| Crystal | System | Theory | Remark | min. Si-Ni bond distance [Å] | Maximum Si–Ni bond length [Å] | Silicon–silicon bond length [Å] | Si–F bond length to the adsorbate [Å] |
|---|---|---|---|---|---|---|---|
| clean (010)-oriented NiSi surface (Pnma convention, b shorter than a and c) | surface Si atom (bonded to 4 Ni and Si, and to F of the adsorbate; 0.1 Å above the adsorbate-free surface's top heavy atom) beside reacted hexafluorobutadiene (split into C4F5 (on Ni and Si) and F (on Si)), surface concentration Γ = 0.89 nm⁻² | r²SCAN+rVV10 | the thin slab distorts; the surface is metastable, as it has a lower form; other products may be lower | 2.22 | 2.45 | 2.57 | 1.61 |